Computed values

* strontium gallium oxide (Sr3Ga2O6) in P1, No. 1: HSE06 hybrid DFT calculated direct band gap 4.51 eV, calculated band-gap energy (incl. SOC) 4.50 eV